First-principles data

r2SCAN on r2SCAN+rVV10 geometries gives a surface Ga atom (bonded to 3 N, and to O of the adsorbate; 0.1 Å above the adsorbate-free surface's top heavy atom) beside reacted RuO4 (split into O3Ru (on Ga and N) and O (on Ga)) on bare GaN (10-10) substrate (coverage 1.01 per nm²) (remark: other products may be lower; less sure, as electrons probably drifted into a level that the hole pulls down) a Bader charge on core-ionised Ga, counting the hole's positive charge of 1.91 e. DFT (r2SCAN) predicts that an added Ga atom in TaTiN2 (I4_1/amd, tetragonal) (an ordered alloy, having taken the site of one N, which it pushed off) has a Bader charge on Ga of -0.57 e, a local magnetic moment on Ga of 0 Bohr magnetons, an Ω_rel of 24.9 Å^3 and a shortest Ga-N interatomic distance of 1.81 Å. DFT (r2SCAN) gives a Ga atom occupying a Ta lattice site (GaTa) in TaC (Fm-3m, cubic) a Bader charge on Ga of 1.48 e, a local magnetic moment on Ga of 0 Bohr magnetons and a shortest Ga-C interatomic distance of 2.22 Å. DFT (r2SCAN) predicts that an O atom occupying a Sb lattice site (OSb) in GaSb (charge +1) has an average Bader charge of 3 Ga atoms 2.0 Å from the defect center of 0.65 e, an average Bader charge of 3 Sb atoms 3.8 Å from the defect center of -0.31 e, a QTAIM charge of a single Ga atom 3.9 Å away from the defect centre of 0.32 e, an average Bader charge of 6 Sb atoms 4.2 Å from the defect center of -0.32 e, an average Bader charge of 2 Ga atoms 4.6 Å from the defect center of 0.31 e and an average Bader charge of 3 Sb atoms 5.0 Å from the defect center of -0.31 e.